amorphous In-Zn-O with In:Zn = 5:1, O atom (bonded to 3 In and 1 Zn; 3.78 Å from the defect) at an O vacancy (charge 0; the missing O was bonded to 2 In and 1 Zn; nearest metals In at 1.2 Å, In at 2.1 Å, Zn at 2.2 Å, Zn at 3.1 Å and In at 3.4 Å) by HSE06 on r2SCAN geometries (remark: such values missed their lab check; a learned potential made the glass; the sign means little, as η is near 1) → C_Q(¹⁷O) -3.27 MHz
amorphous In-Ga oxide (In:Ga = 2:1), O atom (bonded to 4 In at 2.11 to 2.37 Å), defect-free, quenched sample 8 by r2SCAN (remark: such values missed their lab check; a learned potential made the glass) → C_Q(¹⁷O) 1.93 MHz, quadrupolar asymmetry parameter ηQ 0.50
amorphous In-Ga-Zn oxide (In:Ga:Zn = 3:2:1), O atom (bonded to 2 Ga and 1 Zn; 3.52 Å from the defect) at interstitial H (charge +1; as a hydroxyl; nearest metals Ga at 2.4 Å, Zn at 2.5 Å, Ga at 2.8 Å, Zn at 2.9 Å and Ga at 3.1 Å) by r2SCAN (remark: such values missed their lab check; a learned potential made the glass) → C_Q(¹⁷O) 5.70 MHz, quadrupolar asymmetry parameter ηQ 0.80
amorphous In-Zn oxide (In:Zn = 1:3), O atom (bonded to 4 Zn; 3.94 Å from the defect) at an O vacancy (charge 0; the missing O was bonded to 3 In and 1 Zn; nearest metals In at 1.8 Å, In at 2.0 Å, Zn at 2.5 Å, In at 2.7 Å and In at 3.5 Å) by LAK on r2SCAN geometries (remark: such values missed their lab check; a learned potential made the glass; it may ionize in a larger cell) → C_Q(¹⁷O) 2.12 MHz
amorphous In-Ga-O with In:Ga = 3:1, O atom (bonded to 3 In and 1 Ga; 3.54 Å from the defect) at interstitial H (charge +1; as a hydroxyl; nearest metals In at 2.4 Å, In at 2.6 Å, In at 2.6 Å, In at 2.8 Å and In at 2.9 Å) by HSE06 on r2SCAN geometries (remark: such values missed their lab check; a learned potential made the glass) → C_Q(¹⁷O) -1.12 MHz
amorphous In-Ga-O with In:Ga = 1:5, O atom (bonded to 1 In and 2 Ga; 2.09 Å from the defect) at interstitial H (charge -1; as a hydroxyl; nearest metals Ga at 2.5 Å, Ga at 2.6 Å, Ga at 2.8 Å, Ga at 3.0 Å and Ga at 3.2 Å) by HSE06 on r2SCAN geometries (remark: such values missed their lab check; a learned potential made the glass; metals trap two of the electrons, and in HSE06 such forms are almost never as stable as charge +1; includes a lasting rearrangement of the glass) → C_Q(¹⁷O) 4.07 MHz
amorphous Ga-Zn-O with Ga:Zn = 2:1, O atom (bonded to 2 Ga and 1 Zn; 3.40 Å from the defect) at interstitial H (charge +1; as a hydroxyl; nearest metals Zn at 2.4 Å, Ga at 2.4 Å, Ga at 2.6 Å, Zn at 2.6 Å and Ga at 2.8 Å) by HSE06 on r2SCAN geometries (remark: such values missed their lab check; a learned potential made the glass; includes a lasting rearrangement of the glass) → C_Q(¹⁷O) 5.22 MHz
a-In–Ga–Zn–O with cation ratio In:Ga:Zn = 4:1:1, O atom (bonded to 3 In and 1 Ga; to 3 In without the defect; 3.83 Å from the defect) at interstitial H (charge -1; as a hydroxyl; nearest metals In at 2.5 Å, In at 2.7 Å, In at 2.8 Å, In at 3.2 Å and In at 3.3 Å) by HSE06 on r2SCAN geometries (remark: such values missed their lab check; a learned potential made the glass; metals trap two of the electrons, and in HSE06 such forms are almost never as stable as charge +1; includes a lasting rearrangement of the glass) → C_Q(¹⁷O) 3.09 MHz
amorphous In-Ga-Zn oxide (In:Ga:Zn = 3:1:1), O atom (bonded to 1 In and 2 Ga; 3.14 Å from the defect) at an O vacancy with one H 2.7 Å away (charge -1; as H on metal; the missing O was bonded to 2 In and 1 Ga; the metals nearest to the vacant site are In at 1.5 Å, Ga at 1.7 Å, In at 2.9 Å, Zn at 3.2 Å and In at 3.3 Å) by LAK on r2SCAN geometries (remark: such values missed their lab check; a learned potential made the glass; metals trap two of the electrons, and in HSE06 such forms are almost never as stable as charge +1; includes a lasting rearrangement of the glass) → C_Q(¹⁷O) 4.38 MHz
amorphous Ga-Zn oxide (Ga:Zn = 1:1), O atom (bonded to 1 Ga and 3 Zn; 2.86 Å from the defect) at an O vacancy holding one H (charge +1; as H on metal; the missing O was bonded to 1 Ga and 2 Zn; nearest metals Zn at 2.0 Å, Ga at 2.1 Å, Zn at 2.3 Å, Ga at 2.9 Å and Ga at 3.2 Å) by LAK on r2SCAN geometries (remark: such values missed their lab check; a learned potential made the glass) → C_Q(¹⁷O) 3.50 MHz
amorphous Ga-Zn-O with Ga:Zn = 1:5, O atom (bonded to 1 Ga and 3 Zn; 3.34 Å from the defect) at interstitial H (charge -1; as H on metal; nearest metals Zn at 1.6 Å, Zn at 1.7 Å, Zn at 2.8 Å, Zn at 3.1 Å and Zn at 3.2 Å) by HSE06 on r2SCAN geometries (remark: such values missed their lab check; a learned potential made the glass; usually not the lowest form at this charge; includes a lasting rearrangement of the glass; the sign means little, as η is near 1) → C_Q(¹⁷O) 3.03 MHz
a-In–Ga–Zn–O with cation ratio In:Ga:Zn = 2:3:1, O atom (bonded to 2 Ga and 1 Zn; 3.08 Å from the defect) at interstitial H (charge -1; as H on metal; nearest metals In at 1.7 Å, Zn at 2.7 Å, Zn at 2.9 Å, Ga at 3.3 Å and Ga at 3.8 Å) by r2SCAN (remark: such values missed their lab check; a learned potential made the glass; usually not the lowest form at this charge; includes a lasting rearrangement of the glass) → C_Q(¹⁷O) 5.44 MHz, quadrupolar asymmetry parameter ηQ 0.16
amorphous In-Ga oxide (In:Ga = 1:2), O atom (bonded to 2 In and 2 Ga; 2.72 Å from the defect) at interstitial H (charge -1; as H on metal; nearest metals Ga at 1.6 Å, Ga at 1.8 Å, Ga at 2.9 Å, Ga at 3.1 Å and In at 3.2 Å) by LAK on r2SCAN geometries (remark: such values missed their lab check; a learned potential made the glass; usually not the lowest form at this charge; includes a lasting rearrangement of the glass) → C_Q(¹⁷O) 2.83 MHz
a-In–Ga–Zn–O with cation ratio In:Ga:Zn = 1:3:6, O atom (of a hydroxyl; neighbours Ga at 1.89 Å (which has 4 O), Zn at 2.10 Å (5 O), Zn at 2.21 Å (4 O); H at 0.977 Å; 0.98 Å from the defect) at interstitial H (charge +1; as a hydroxyl; nearest metals Zn at 2.3 Å, Ga at 2.5 Å, Ga at 2.6 Å, Zn at 2.7 Å and Ga at 3.1 Å) by r2SCAN (remark: such values missed their lab check; a learned potential made the glass) → C_Q(¹⁷O) -5.78 MHz, quadrupolar asymmetry parameter ηQ 0.35
a-In–Ga–Zn–O with cation ratio In:Ga:Zn = 5:1:6, O atom (neighbours Ga at 1.82 Å (which has 4 O), In at 2.07 Å (5 O), In at 2.13 Å (5 O); 3.49 Å from the defect) at an O vacancy holding one H (charge +1; as H on metal; the missing O was bonded to 2 In and 2 Zn; nearest metals Zn at 1.7 Å, In at 2.0 Å, In at 2.6 Å, Zn at 2.8 Å and Zn at 3.0 Å) by r2SCAN (remark: such values missed their lab check; a learned potential made the glass) → C_Q(¹⁷O) 3.55 MHz, quadrupolar asymmetry parameter ηQ 0.74
amorphous In-Zn oxide (In:Zn = 2:1), O atom (bonded to 3 In and 1 Zn; 3.25 Å from the defect) at interstitial H (charge +1; as a hydroxyl; nearest metals Zn at 2.4 Å, Zn at 2.5 Å, In at 2.6 Å, Zn at 2.6 Å and Zn at 3.0 Å) by LAK on r2SCAN geometries (remark: such values missed their lab check; a learned potential made the glass) → C_Q(¹⁷O) 1.50 MHz